With DD-PBE0 on HSE06 geometries, we obtain for a platinum substitutional on silicon in 4H-carborundum (4H polytype, charge +1, spin 1/2, on the hexagonal site of Si, about Cs symmetry, nucleus: C with 3 Si at 1.86 to 1.87 Å and 1 Pt at 2.07 Å, 2.07 Å from the atom with the most spin) an isotropic HFCC for ¹³C of 38.7 MHz, a b(¹³C) (where A∥ = a + 2b) of 22.4 MHz and a Voronoi spin population of the atom of 0.236 electrons.
With PBEsol on HSE06 geometries, we obtain for the complex formed by a magnesium substitutional and a native carbon interstitial in cubic carbon (Fd3̄m, no. 227) (charge -1, spin 1/2, about Cs symmetry, nucleus: C with 4 C at 1.41 to 1.60 Å and 1 Mg at 2.31 Å, 1.41 Å from the atom with the most spin) an isotropic HFCC for ¹³C of -19.4 MHz, a b(¹³C) (where A∥ = a + 2b) of -1.36 MHz and a Voronoi spin population of the atom of 0.006 electrons.